monoclinic Ac3PtO6 [P2/m, monoclinic] was studied in r2SCAN, where its E_hull equals 0.0 meV atom⁻¹, its atomization energy per atom equals 6.24 eV/atom, its density equals 9.58 g/cm^3 and its formation enthalpy with spin-orbit coupling equals -2.914 eV/atom.